Calculated properties

HSE06//r2SCAN+rVV10 gives the reaction 1/2 S2(g) → S(surface) on initially clean Ge(100)-p(2×2) with buckled dimers after adsorption of 1.6 S atoms per nm² (A = 1.28 nm² per surface cell) (remark: r2SCAN+rVV10 missed its lab check on metals; a rebuilt layer, which a real surface needn't reach) a cumulative average reaction energy up to this coverage, starting from zero of -1.61 eV and a ΔE$_{r}$ averaged over the coverage interval starting at 0.8 nm⁻² and ending at this coverage of -1.74 eV.